Computed values

r²SCAN+rVV10 run on LaAlTe3 (space group C2/m), at 600 K finished: cutoff frequency for 50% of the phonon heat transport in 100 nm grains = 36 1/cm, cutoff frequency for 90% of the phonon heat transport in 100 nm grains = 100 1/cm
r²SCAN+rVV10 run on alpha-BeI2 (space group Ibam), at 300 K finished: cutoff frequency for 50% of the phonon heat transport in 100 nm grains = 61 1/cm, cutoff frequency for 90% of the phonon heat transport in 100 nm grains = 398 1/cm
r²SCAN+rVV10 run on trigonal ordered Mg₀.₂Zn₀.₈Te (space group P3m1, #156), at T = 300 K finished: cutoff frequency for 50% of the phonon heat transport in 100 nm grains = 52 1/cm, cutoff frequency for 90% of the phonon heat transport in 100 nm grains = 91 1/cm
r²SCAN+U run on monoclinic Mg2 Mn1 O8 P2 (space group P2₁/c, #14), at T = 300 K finished: cutoff frequency for 50% of the phonon heat transport in 100 nm grains = 80 1/cm, cutoff frequency for 90% of the phonon heat transport in 100 nm grains = 205 1/cm
r²SCAN+rVV10 run on rhombohedral K1 Se2 Sm1 (space group R3̄m, #166), at T = 300 K finished: cutoff frequency for 50% of the phonon heat transport in 100 nm grains = 70 1/cm, cutoff frequency for 90% of the phonon heat transport in 100 nm grains = 140 1/cm
r²SCAN run on orthorhombic yttrium oxycarbonate (space group Cmcm, #63), at T = 300 K finished: cutoff frequency for 50% of the phonon heat transport in 100 nm grains = 87 1/cm, cutoff frequency for 90% of the phonon heat transport in 100 nm grains = 240 1/cm
r²SCAN+rVV10 run on monoclinic F6 Pt1 Sn1 (space group C2/m, #12), at T = 300 K finished: cutoff frequency for 50% of the phonon heat transport in 100 nm grains = 50 1/cm, cutoff frequency for 90% of the phonon heat transport in 100 nm grains = 201 1/cm
r²SCAN+U run on monoclinic Cr3 Cu1 O8 (space group C2/m, #12), at T = 600 K finished: cutoff frequency for 50% of the phonon heat transport in 100 nm grains = 97 1/cm, cutoff frequency for 90% of the phonon heat transport in 100 nm grains = 360 1/cm